First-principles data

rev-vdW-DF2 predicts that the band of the O-H stretch of hydrogen-bonded OH bonded to Si (one mode per cell) at the reacting site before the step O-HfCl3* + H2Se → O-HfCl2(SeH)* + HCl (earlier: HfCl4 binds at O-H and loses Cl as HCl) on α-cristobalite SiO₂(101) surface with 4.9 single silanol groups per nm² (1.6 nm² surface cell) has an avg. bond length (stretching bonds) of 0.981 Å.
PBEsol gives the band of the O-H stretch of OH bonded to two Zn (one mode per cell) at the reacting site before the step O-H* + SiH3(NiPr2) → O-SiH3* + HNiPr2 on a-InGaZnO₄ surface at a coverage of 6.9 OH/nm² (1.2 nm² surface cell) (remark: one small patch, and a learned potential made the glass) an avg. bond length (stretching bonds) of 0.976 Å.
rev-vdW-DF2 predicts that the band of the antisymmetric N-C stretch of CH3 bonded to N (mixed with the rock of CH3 bonded to N; the lower in wavenumber of 2 such; one mode per cell) at the reacting site before the step SiMe3* → SiMe2* + Me* (earlier: SiMe3(NMe2) dissociates at its bond to NMe2) on bare Ir(111) surface (1.0 nm² surface cell) has an avg. bond length (stretching bonds) of 1.476 Å.
r2SCAN+rVV10 predicts that the band of the Mo-O stretch of O bonded to Mo (the higher in wavenumber of 2 such; one mode per cell) at the reacting site after the step O-H* + MoOCl4 → O-MoOCl3* + HCl on hydroxylated (1̄11)-oriented monoclinic HfO₂ surface with 2.3 × 10¹⁴ terminal and 2.3 × 10¹⁴ bridging OH per cm² (1.3 nm² surface cell) (remark: other bonds also changed, which the equation doesn't show; the product may have lower forms) has an avg. bond length (stretching bonds) of 1.676 Å and an interatomic force constant along the bond axis, from the Cartesian Hessian of 49.2 eV/Å².
r2SCAN+rVV10 predicts that the band of the Mo-C stretch of C bonded to three Mo and O (one mode per cell) at the reacting site after the step CoCp(CO)2 → Co(C5H5)(CO)* + CO* on bare Mo(110) (1.1 nm² cell) (remark: the product may have lower forms) has an avg. bond length (stretching bonds) of 2.189 Å, an interatomic force constant along the bond axis, from the Cartesian Hessian of 7.4 eV/Å² and a contribution of the assigned motion to the band of 59 %.
r2SCAN+rVV10 gives the band of the O-H stretch of hydrogen-bonded OH bonded to three Mg (the higher in wavenumber of 2 such; one mode per cell) at the reacting site after the step O-H* + Hf(NMe2)4 → O-Hf(NMe2)3* + HNMe2 on hydroxylated MgO(111) with 13.1 bridging OH groups per nm² (0.9 nm² surface cell) (remark: the product may have lower forms) an avg. bond length (stretching bonds) of 0.968 Å, an interatomic force constant along the bond axis, from the Cartesian Hessian of 45.6 eV/Å² and a hydrogen-to-nitrogen distance in the hydrogen bond of 2.10 Å.
PBEsol predicts that the band of the symmetric N-H stretch of NH2 bonded to Si (one mode per cell) at the reacting site after the step Ru(chd)(CO)3 → Ru(chd)(CO)2* + CO (chd = 1,3-cyclohexadiene) on β-Si₃N₄(0001) with 6.0 NH₂/nm² and 6.0 NH/nm² (1.5 nm² surface cell) (remark: the product may have lower forms) has an avg. bond length (stretching bonds) of 1.024 Å.
rev-vdW-DF2 predicts that the band of the Si-H stretch of SiH bonded to three Si (mixed with the antisymmetric Ge-H stretch of GeH3 bonded to Si; one mode per cell) at the reacting site after the step GeH4(g) → GeH3* + H* (at an adatom and the nearest rest atom (bare Si and bare Si)) on bare Si(111)-2×2 with adatoms (1.5 nm² surface cell) (remark: the product may have lower forms) has an avg. bond length (stretching bonds) of 1.508 Å.